transition-state theory on HSE06-D3(BJ)//r2SCAN+rVV10 gives the reaction [C3H7O]* + Hf(NMe2)4 → NMe2* + [C3H7O]Hf(NMe2)3 (Hf(NMe2)4 = tetrakis(dimethylamido)hafnium) at a full inhibitor layer of isopropanol (bound by iPrOH + OH* → C3H7O* + H2O; 5.0 per nm²) on amorphous HfO2 film surface with an areal OH density of 6.7/nm² (surface cell area 1.19 nm², p = 10 Pa) (remark: not checked against measurements; from a constrained structure, not a true saddle; one patch of a glass that a learned potential made; the separated products may be too high; the top may be a constrained point on the way into the layer; with estimated vibrations) a log10 of the net turnover frequency in s⁻¹ at 150 °C, neglecting competing reactions of -33.5, a log10 of the net turnover frequency in s⁻¹ at 250 °C, neglecting competing reactions of -28.5 and a log10 of the net turnover frequency in s⁻¹ at 350 °C, neglecting competing reactions of -25.2.